DFT results

We ran DFT-r2SCAN on the Pd-Be compound PdBe<sub>12</sub> (I4/mmm) and found that its shear modulus is 72 GPa and its Young's modulus is 182 GPa.